Calculated properties

- tetragonal ZrOS (P4/nmm): PET-OMat-S (machine-learned potential) (remark: without LO-TO splitting) top zone-centre optical mode 542 1/cm
- La2PbSnO6 (R-3, rhombohedral): SevenNet-0 (machine-learned potential) (remark: without LO-TO splitting) top zone-centre optical mode 567 1/cm